First-principles data

VIrGe [F$\bar{4}$3m, no. 216] was studied in LDA (VWN) (remark: doubtful: the gap is so narrow that the bands may be inverted), where its harmonic mean of the directional hole effective masses equals 0.875 m_e.
Ca2HgO3 [R-3m] was studied in mTASK, where its harmonic mean of the directional hole effective masses equals 1.294 m_e.
ZrSiN$_2$O [Cc, no. 9] was studied in mBJ (remark: doubtful), where its harmonic mean of the directional hole effective masses equals 2.474 m_e.
PbVAsO$_6$ [P312, no. 149] was studied in r2SCAN+SOC, where its harmonic mean of the directional hole effective masses equals 0.594 m_e.
CuGaC$_4$P$_3$N [R3m, no. 160] was studied in GAM, where its harmonic mean of the directional hole effective masses equals 2.003 m_e.
Cd$_2$HgZn$_3$Te$_6$ [P3m1, no. 156] was studied in r2SCAN+SOC, where its harmonic mean of the directional hole effective masses equals 0.153 m_e.
Within LDA, RbNa$_2$As [Fm$\bar{3}$m, no. 225] is found to have a harmonic mean of the directional hole effective masses of 0.119 m_e.
CaSeO$_4$ [I4$_1$/amd, no. 141] was studied in vdW-DF-cx (remark: doubtful), where its harmonic mean of the directional hole effective masses equals 3.386 m_e.
Within rSCAN, Ca$_3$SeC$_3$ [Cmmm, no. 65] is found to have a harmonic mean of the directional hole effective masses of 0.909 m_e.
Within r2SCAN, CsRbCaCl$_4$ [I4mm, no. 107] is found to have a harmonic mean of the directional hole effective masses of 2.983 m_e.
Within r2SCAN, RbMgP$_3$O$_6$ [R3, no. 146] is found to have a harmonic mean of the directional hole effective masses of 1.726 m_e.
Within HISS, AgCuAsO4 [I-4] (remark: doubtful: it relaxed to a cell whose proportions differ from the given one's by over 8%) is found to have a harmonic mean of the directional hole effective masses of 2.309 m_e, a Hill-averaged shear modulus G$_H$ of 22.98 GPa, a Hill-averaged Young's modulus of 61.39 GPa, a C11 of 161.1 GPa, a C12 of 72.07 GPa and a C13 of 52.66 GPa.